{"formula": "Al3RhY3Ge2", "sg": "P-62m, No. 189", "xc": "MS2", "formation energy [eV per atom]": -0.9}
{"formula": "ZrS2", "sg": "P6_3mc, No. 186", "case": "uniaxial [11-20] strain of +3%", "xc": "r²SCAN+D3(BJ)", "energy relative to the unstrained cell [meV/atom]": 8.108, "uniaxial stress, positive in tension [GPa]": 3.691}